compound; symmetry; theory; hole mass (in the ab plane) [m_e]; hole mass (along c) [m_e]
Ba₆P₃N; R3̄; r2SCAN+rVV10; 11; 18